DFT results

Crystal & Symmetry & Case & Functional & Result \\
\hline
MnFe5GeGa & Amm2 & +1.5% uniaxial strain along [010] & DFT (PBEsol) & mean density of states in a window of roughly ±0.2 eV centred on E_F 0.846 states/eV per atom; spin polarization around the Fermi energy 13.36 %; maximum local spin moment 2.187 Bohr magnetons; ΔE vs. the undeformed cell 1.555 meV atom⁻¹; longitudinal stress in uniaxial tension (+) or compression (−) 2.808 GPa \\
CuGa2MnPd4 & P4/mmm, No. 123 & pressurized to 6 GPa & v2-sregTM & net spin moment 0.00 μB per atom \\